First-principles data

a-SiO₂ (4.1 OH/nm²), bis(ethylcyclopentadienyl)ruthenium adsorbed on a full inhibitor layer of butyltrihydroxysilane (bound by Si(nBu)(OH)3 + H* → SiC4H11O2* + H2O; 2.8 per nm²), 1.45 nm² of surface per supercell
functional: HSE06-D3(BJ)//r2SCAN+rVV10
remark: not checked against measurements; one patch of a glass that a learned potential made; the slab has a lower form
molecular ΔE_ads (negative for binding): -0.88 eV

bare W(110), bis(diethylamino)silane adsorbed, 1.13 nm² cell
functional: RPBE//r2SCAN+rVV10
remark: not checked against measurements; crowded by its periodic images
molecular ΔE_ads (negative for binding): -1.37 eV

β-Si₃N₄(0001) with 6.0 × 10¹⁴ cm⁻² OH and 6.0 × 10¹⁴ cm⁻² NH, H2 adsorbed on a full inhibitor layer of bis(dimethylamino)dimethylsilane (bound by SiMe2(NMe2)2 + H* → SiC4H12N* + C2H7N; 2.0 per nm²), 1.50 nm² of surface per supercell
functional: ωB97M-V//r2SCAN+rVV10
remark: r2SCAN+rVV10 missed its lab check on layers' densities and losses; the slab has a lower form
molecular ΔE_ads (negative for binding): -0.04 eV

Ru (0001), bare, dichlorobis(cyclopentadienyl)hafnium adsorbed on a full inhibitor layer of (dimethylamino)trimethylsilane (bound by SiMe3(NMe2) → SiC5H14N* + ½ H2; 1.9 per nm²), 1.57 nm² of surface per supercell
functional: optB88-vdW//r2SCAN+rVV10
remark: not checked against measurements
molecular ΔE_ads (negative for binding): -0.71 eV